{"compound": "AlH2(acac) adsorbate on Ru(0001)", "system": "acac: acetylacetonate", "method": "r2SCAN+rVV10//rev-vdW-DF2", "remark": "the same calculation in rev-vdW-DF2 missed its lab check", "adsorption energy E_ads (negative = bound) [eV]": -4.03, "ΔE_form (ref. Al(s), CH4(g), H2O(g), H2(g)) [eV]": 0.90}
{"compound": "amorphous TiO2 surface with an OH density of 4.1 nm⁻²", "system": "reaction O-[C6H11]* + Hf(NMe2)4 → O-Hf(NMe2)3* + [C6H11]NMe2 (Hf(NMe2)4 = tetrakis(dimethylamido)hafnium) at a full inhibitor layer of 3-hexyne (bound by hexyne + H* → C6H11*; 2.7 per nm²), supercell area of 1.46 nm²", "method": "r2SCAN+rVV10", "remark": "not checked against measurements; one patch of a glass that a learned potential made", "transition-state level, with the zero of energy at the separated reactants [eV]": 0.09, "activation barrier relative to the adsorbed state [eV]": 0.76, "E(adsorbed products) − E(separated reactants) [eV]": -1.66, "ΔE_rxn (separated reactants → separated products) [eV]": -1.26}
{"compound": "Al2O3 on In-terminated InAs(001)", "system": "As atom (bonded to 4 In at 2.67 to 2.91 Å; 1.7 Å into the InAs from the interface) in a stack", "method": "HSE06", "remark": "one small model of the interface", "ground-state intrinsic atomic orbital (IAO) charge on the arsenic atom [e]": -0.28}
{"compound": "free-standing (110) slab of tetragonal (P42/nmc) ZrO2 with 6 cation layers", "system": "hkl in the 3.6 × 3.6 × 5.2 Å cell setting, 1 NH3/26 Å² adsorbed on each face", "method": "r2SCAN+rVV10", "remark": "not checked against measurements; it may have no barrier to the lower form; sensitive to the arrangement of H; only metastable", "average cation Bader charge in cation layer 1 (counted from the surface with the higher vacuum level) [e]": 2.64, "average cation Bader charge in cation layer 2 (counted from the surface with the higher vacuum level) [e]": 2.68, "average cation Bader charge in cation layer 3 (counted from the surface with the higher vacuum level) [e]": 2.68, "average cation Bader charge in cation layer 4 (counted from the surface with the higher vacuum level) [e]": 2.68, "average cation Bader charge in cation layer 5 (counted from the surface with the higher vacuum level) [e]": 2.68, "average cation Bader charge in cation layer 6 (counted from the surface with the higher vacuum level) [e]": 2.64}
{"compound": "clean W(110) surface", "system": "(cyclopentadienyl)tris(dimethylamido)hafnium adsorbed on a full inhibitor layer of (dimethylamino)trimethylsilane (bound by SiMe3(NMe2) → SiC5H14N* + ½ H2; 2.0 per nm²), supercell area of 1.48 nm²", "method": "transition-state theory on r2SCAN+rVV10", "remark": "not checked against measurements; with estimated vibrations", "common logarithm of k_des in s⁻¹ for the molecularly adsorbed species leaving intact at 150 °C": 12.3}
{"compound": "low-density amorphous structure of InGaZnO4 at 5.24 grams per cubic centimetre", "system": "O atom (bonded to 1 In and 2 Ga; 3.80 Å from the defect) at interstitial H (charge -1; as a hydroxyl; nearest metals Ga at 2.5 Å, Ga at 2.7 Å, In at 2.7 Å, Ga at 3.3 Å and Zn at 3.3 Å)", "method": "HSE06 on r2SCAN geometries", "remark": "such values missed their lab check; a learned potential made the glass; metals trap two of the electrons, and in HSE06 such forms are almost never as stable as charge +1; includes a lasting rearrangement of the glass", "electric quadrupole coupling constant C_Q of the O-17 nucleus [MHz]": 4.52}
{"compound": "the aqueous cleavage of the Ge-Si bond of GeH2(OH)-SiH3 (a cluster model of SiGe) by F⁻", "system": "3 further explicit waters, etchant at 1 mol/L, associative path", "method": "ωB97M-V/C-PCM//B3LYP-D4", "remark": "this method missed its lab check; no saddle was found, so a constrained structure stands in for it", "ΔG‡(TS1) vs. separated reactants (Ge–F formation, 25 °C) [kJ/mol]": 58.9, "ΔG‡(TS2) with respect to the separated reactants for Ge–Si bond scission at 25 °C [kJ/mol]": 126.5}
{"compound": "Mo(NH2)(HF)F3(ads) on β-Mo2N(001) (Mo/N-term.)", "method": "rev-vdW-DF2", "Bader net charge Q_ads [e]": -1.15, "ΔΦ_ads at an area of 1.08 nm² per adsorbate [eV]": -0.18, "upper end of the adsorbate's harmonic vibrational spectrum [cm-1]": 3556}
{"compound": "low quartz (silica)", "system": "N atom occupying an O lattice site adjacent to interstitial H (N_O–H_i), charge +1, spin 1/2, about C1 symmetry, nucleus: O with 2 Si at 1.58 to 1.62 Å, 2.77 Å from the atom with the most spin", "method": "PBEsol on HSE06 geometries", "¹⁷O isotropic hyperfine coupling constant [MHz]": 0.45, "A_dip(¹⁷O) (A∥ = A_iso + 2A_dip) [MHz]": -6.32, "quadrupolar coupling constant χ of oxygen-17 [MHz]": -5.12, "site spin magnetisation (Voronoi-cell integration) [electrons]": 0.036}
{"compound": "electron-impact cracking of CrBr4 gas to CrBr3⁺ + Br + 2e⁻", "method": "CCSD(T)//ωB97X-D3(BJ)", "remark": "not checked against measurements; some of this molecule's thresholds have a large triples correction; a ground state's spin is unsure", "reaction threshold energy from thermochemistry at 0 K [eV]": 11.64}
{"compound": "dissociative attachment process e + SnH2(C2H4) → H⁻ + SnH(C2H4) in the gas phase", "method": "ωB97M-V//ωB97X-D3(BJ)", "remark": "not checked against measurements", "reaction threshold energy from thermochemistry at 0 K [eV]": 1.85}
{"compound": "Si(100)-(2×1), with one Br on each dimer atom", "system": "etch step (*Si)SiBr3 → *SiBr + SiBr2(g) (SiBr2 leaving; once the site has reacted with 2 HBr), 1.18 nm² cell", "method": "transition-state theory on RPBE//r2SCAN+rVV10", "remark": "r2SCAN+rVV10 missed its lab check on barriers; includes the strain of a crowded layer", "log10 of the barrier-crossing rate constant in s⁻¹ at 25 °C": 0.6, "log10 of the barrier-crossing rate constant in s⁻¹ at 250 °C": 6.1, "log10 of the barrier-crossing rate constant in s⁻¹ at 600 °C": 9.0}
{"compound": "non-crystalline Si3N4", "system": "reaction Si-N + H2S → Si-SH + H-N of one molecule with one Si-N bond, mean of representative bonds, n = 3", "method": "PBE0-D3(BJ) on r2SCAN+rVV10 geometries", "remark": "barely checked against measurements; a learned potential made the glass; probably about 0.2 eV too low, to judge by coupled cluster on molecules; many such bonds gave no path; at some sites the attacked bond doesn't fully break; at some sites the search may have missed a lower form; at some sites a higher saddle may lie on the way", "ΔE‡ (relative to the separated gas molecule and glass) [eV]": 4.16}
{"compound": "the reaction Ti(NH2)F2* → TiF2* + NH2* on N/Ti-terminated TiN(100)", "method": "rev-vdW-DF2", "remark": "this method missed its lab check", "forward barrier E_a,fwd, referenced to the adsorbed reactant [eV]": 1.28}
{"compound": "monoclinic AuAl intermetallic", "space_group": "P2_1/m", "system": "single-crystalline, (010) top surface, in-plane current with I ⟂ [100], specularity parameter p = 0 at all surfaces", "method": "r2SCAN + a Boltzmann size-effect model", "remark": "not checked against measurements; its bulk resistivity comes from a calculation that missed its lab check", "resistivity of a 5 nm wide square wire at 295 K [μΩ cm]": 19.9, "resistivity of a 10 nm wide square wire at 295 K [μΩ cm]": 13.9, "resistivity of a 20 nm wide square wire at 295 K [μΩ cm]": 10.9}
{"compound": "near-interface O vacancy with 2 incorporated H atoms in an amorphous Al2O3/bixbyite In2O3(001) stack", "system": "5.2 Å from interface 1 on the amorphous Al2O3 side", "method": "r²SCAN", "remark": "one site in one model; one charge is only metastable; the same calculation in HSE06 missed its lab check", "thermodynamic charge transition level ε(+2/0) above the valence-band maximum of bixbyite In2O3 [eV]": 2.96}